First-principles data

defect complex of a threefold-coordinated vacancy with adjacent tantalum and magnesium impurities in HfO2 at Δμ(O) = −1 eV
functional: r2SCAN (Freysoldt)
thermal ionization energy of the first trapped electron: 1.35 eV
relaxation energy (1st e⁻): 1.23 eV
effective correlation energy U: 0.228 eV
E_binding: 1.63 eV